crystal & space group & system & functional & remark & result \\
\hline
(110)-oriented BaY2Ag3 surface & P4/mmm, No. 123 & thickness t = 10.5 Å & r2SCAN & - & N(E) within ~0.2 eV of EF 0.820 states/eV per atom \\
(11-20)-oriented ordered In0.6Ga0.4As0.8Sb0.2 surface & R3m, No. 160 & thickness t = 6.4 Å & r²SCAN+rVV10 & - & E_surf 0.65 J m⁻² \\
TiSn3S7Te & P3m1, No. 156 & As_S defect (site 2 of 7), 1-in-21 replacement & rVV10 & - & substitution energy E_sub 1.86 eV \\
Sc2S3 & P-3m1 & sheet, 1 layer & rMS-RPBEl & doubtful: it includes the strain energy of another functional's geometry & E_f -1.86 eV atom⁻¹ \\